r2SCAN+rVV10 run on free-standing (011) slab of polar orthorhombic (Pca21) ZrO₂ with 8 cation layers, polar along c, each face carrying 3 HCl per 38 Å² surface cell (remark: not checked against measurements; it may have no barrier to the lower form; only metastable) finished: interlayer spacing between cation layers 7 and 8 (numbered from the positively polarized surface) = 1.597 Å
r2SCAN+rVV10 run on free-standing Hf₀.₅Zr₀.₅O₂ slab (parent phase: monoclinic P21/c, orientation: (110), cation layers: 8), Hf/Zr in alternate layers, double-sided adsorption, 5 H₂O per side, cell area 38 Å² (remark: not checked against measurements; some molecules are loosely bound and turn easily; sensitive to the arrangement of H) finished: d_7,8 (cation layers numbered from the higher-E_vac surface) = 1.554 Å
r2SCAN+rVV10 run on unsupported w-ZnO(112̄0) film (P6_3mc, 10 cation layers), after adsorption of 2 H₂O per 29 Å² on each of the two surfaces (remark: not checked against measurements; sensitive to the arrangement of H) finished: d_7,8 (cation layers numbered from the higher-E_vac surface) = 1.626 Å, d_8,9 (cation layers numbered from the higher-E_vac surface) = 1.593 Å, d_9,10 (cation layers numbered from the higher-E_vac surface) = 1.678 Å
r2SCAN+rVV10 run on free-standing (111) slab of polar orthorhombic (Pca21) HfO₂ with 8 cation layers, polar axis [001], no adsorbates (remark: not checked against measurements) finished: interlayer spacing between cation layers 7 and 8 (numbered from the positively polarized surface) = 2.943 Å
r2SCAN+rVV10 run on unsupported slab model of β-Ga₂O₃(010) built from 10 cation layers of the C2/m crystal, Miller indices refer to a 12.2 × 3.0 × 5.8 Å cell, 2 O per 69 Å² cell on each surface replaced by 2 F each (remark: not checked against measurements) finished: d_7,8 (cation layers numbered from the higher-E_vac surface) = 1.500 Å, d_8,9 (cation layers numbered from the higher-E_vac surface) = 1.589 Å, d_9,10 (cation layers numbered from the higher-E_vac surface) = 1.388 Å
r2SCAN+rVV10 run on free-standing (110) film of 16 cation layers cut from zinc blende (F-43m) GaN, Miller indices referred to a 4.5 × 4.5 × 4.5 Å cell, clean surface (remark: not checked against measurements) finished: d_7,8 (cation layers numbered from the surface, mean of both surfaces) = 1.590 Å, d_8,9 (cation layers numbered from the surface, mean of both surfaces) = 1.590 Å